Calculated properties

the reaction Ru(C2H5)* + O* → Ru(CH3CH)* + OH* on Ru(10-15)
functional: r2SCAN+rVV10//rev-vdW-DF2
remark: the same calculation in rev-vdW-DF2 missed its lab check
reaction barrier referenced to the separately adsorbed reactants: 1.25 eV

*CH3CCH + *O → *CH2CCH + *OH on Mo(110)
functional: rev-vdW-DF2
remark: this method missed its lab check
reaction barrier referenced to the separately adsorbed reactants: 1.72 eV